| formula | case | theory | remark | net growth per cycle (GPC) of W at 100 °C [atoms/nm²] | net growth per cycle (GPC) of W at 300 °C [atoms/nm²] | net growth per cycle (GPC) of W at 400 °C [atoms/nm²] |
|---|---|---|---|---|---|---|
| thermal ALD cycle WOF4 / purge / CH3CH2OH / purge for W on W(110) | doses: 10 Pa for 2 s then 100 Pa for 10 s, with 5 s purges | a mean-field microkinetic model on r2SCAN+rVV10//rev-vdW-DF2 (worse than guessing on published processes) | this model missed its lab check; saturation is unsure, as dense layers rebuild the surface; no growth of W, with solid C favoured; that may be false, as this functional puts deposition too far uphill | 0.00 | 0.00 | 0.00 |